Crystal, Space group, Case, Method, Result
H₄CdCN₂OCl₂, P-1, -, rVV10, lattice constant a 3.803 Å; lattice constant b 8.078 Å; lattice constant c 9.670 Å
Mo2S3Te, Pmm2, "Fe substituting for Mo (site 4 of 4), 1 in 8", r²SCAN+rVV10, lattice constant a 3.273 Å; lattice constant b 12.97 Å; lattice constant c 5.635 Å; mean distance from the doped site to its 6 nearest neighbours 2.374 Å; change in volume per atom -0.662 %